DFT results

HSE gives missing oxygen atom in amorphous In-W-Zn oxide with In, W and Zn in the atomic ratio 3:1:2 (average of 3 sites, O surrounded by 3 In + 1 Zn, Fermi level set to the CBM, referenced to ½O2) (remark: a learned potential made the glass; not checked against measurements; single trapped electrons weren't searched, and may be lower in hybrids; some of its traps are shallow in r2SCAN, and may ionise in a larger cell; at some sites another trap is over 1 eV lower) a formation energy in charge state 0 of 3.21 eV.